Simulation summary

[HSE06] CsH2PO2 in No. 62: theoretical band gap = 6.75 eV
[DD-r2SCANH with spin-orbit coupling] Ba6Y2Ga4O15 in No. 13: theoretical band gap = 6.56 eV
[r2SCAN] Sr3Cu4Ge4 in No. 71: theoretical band gap = 0.00 eV
[HSE06] ordered Cd0.125Zn0.875Se in No. 216: theoretical band gap = 2.15 eV